1. Hf3Nb3B4 (space group Amm2, orthorhombic): PET-OMat-S (machine-learned potential) shear modulus (VRH average) 112.6 GPa, polycrystalline Young's modulus (Hill) 283.0 GPa, Γ-point frequency of the computational cell's topmost phonon branch 646.5 1/cm, mixing energy relative to Nb3B2 and Hf3B2 in the P4/mbm structure -14.61 meV/atom, Poisson's ratio (Voigt–Reuss–Hill average) 0.257, isotropic aggregate V_P 5.747 km/s
2. Ca4BiSb3Se8F4 (space group I4mm, tetragonal): SevenNet-l3i5+D3(BJ) (machine-learned potential) shear modulus (VRH average) 19.50 GPa, polycrystalline Young's modulus (Hill) 52.63 GPa, Γ-point frequency of the computational cell's topmost phonon branch 328.8 1/cm, mixing energy relative to CaBiSe2F and CaSbSe2F in the P4/nmm structure 1.529 meV/atom, Poisson's ratio (Voigt–Reuss–Hill average) 0.349, isotropic aggregate V_P 3.975 km/s
3. Mg12Sc (space group I4/mmm, tetragonal): SevenNet-0 (machine-learned potential) shear modulus (VRH average) 13.45 GPa, polycrystalline Young's modulus (Hill) 36.24 GPa, elastic stiffness constant C11 61.97 GPa, elastic stiffness constant C12 27.51 GPa, elastic stiffness constant C13 29.08 GPa, elastic stiffness constant C33 59.58 GPa
4. MgPdGa (space group P-62m, hexagonal): SevenNet-0 (machine-learned potential) shear modulus (VRH average) 18.20 GPa, polycrystalline Young's modulus (Hill) 50.92 GPa, elastic stiffness constant C11 126.4 GPa, elastic stiffness constant C12 88.85 GPa, elastic stiffness constant C13 77.31 GPa, elastic stiffness constant C33 77.30 GPa
5. Mg2Pb2SnS5 (space group R-3m, rhombohedral): DFT (PBEsol) shear modulus (VRH average) 34.18 GPa, polycrystalline Young's modulus (Hill) 87.32 GPa, elastic stiffness constant C11 99.73 GPa, elastic stiffness constant C12 40.46 GPa, elastic stiffness constant C13 50.09 GPa, elastic stiffness constant C33 110.6 GPa
6. Ba2LiAg3In2Ge2 (space group Pmm2): PET-OMat-S (machine-learned potential) shear modulus (VRH average) 13.11 GPa, polycrystalline Young's modulus (Hill) 35.71 GPa, Γ-point frequency of the computational cell's topmost phonon branch 310.0 1/cm, mixing energy relative to Ba2LiAg3In4 and Ba2LiAg3Ge4 in the P-4m2 structure 7.854 meV/atom, Poisson's ratio (Voigt–Reuss–Hill average) 0.361, isotropic aggregate V_P 3.093 km/s
7. HfRuNiZn (space group Pmmm, orthorhombic): PET-OMat-S (machine-learned potential) shear modulus (VRH average) 72.05 GPa, polycrystalline Young's modulus (Hill) 189.2 GPa, Poisson's ratio (Voigt–Reuss–Hill average) 0.313
8. Zn4Al (space group C2/m, monoclinic): PET-OMAD-S (machine-learned potential) shear modulus (VRH average) 18.75 GPa, polycrystalline Young's modulus (Hill) 52.31 GPa, Poisson's ratio (Voigt–Reuss–Hill average) 0.395, isotropic aggregate V_P 4.062 km/s, transverse sound velocity v_t of the polycrystalline aggregate 1.692 km/s, Debye temperature from elastic wave velocities 233.0 K
9. WMo2Ru3 (space group P-6m2, hexagonal): PET-OMat-S (machine-learned potential) shear modulus (VRH average) 86.59 GPa, polycrystalline Young's modulus (Hill) 233.8 GPa, elastic stiffness constant C11 358.9 GPa, elastic stiffness constant C12 218.4 GPa, elastic stiffness constant C13 193.4 GPa, elastic stiffness constant C33 411.6 GPa
10. CuAgBiO3 (space group Pc): DFT (PBEsol) shear modulus (VRH average) 24.28 GPa, polycrystalline Young's modulus (Hill) 65.82 GPa, Poisson's ratio (Voigt–Reuss–Hill average) 0.355, isotropic aggregate V_P 3.570 km/s, transverse sound velocity v_t of the polycrystalline aggregate 1.691 km/s, Debye temperature from elastic wave velocities 235.2 K
11. Pt5Ni7 (space group C2/m): SevenNet-0 (machine-learned potential) shear modulus (VRH average) 61.80 GPa, polycrystalline Young's modulus (Hill) 171.5 GPa, Poisson's ratio (Voigt–Reuss–Hill average) 0.388, isotropic aggregate V_P 4.771 km/s, transverse sound velocity v_t of the polycrystalline aggregate 2.044 km/s, Debye temperature from elastic wave velocities 292.7 K
12. CrRu2Pt3 (space group Amm2, orthorhombic): PET-OMat-S (machine-learned potential) shear modulus (VRH average) 100.6 GPa, polycrystalline Young's modulus (Hill) 265.9 GPa, Γ-point frequency of the computational cell's topmost phonon branch 211.2 1/cm, mixing energy relative to CrRu5 and CrPt5 in the P-62m structure -2.580 meV/atom, Poisson's ratio (Voigt–Reuss–Hill average) 0.322, isotropic aggregate V_P 4.853 km/s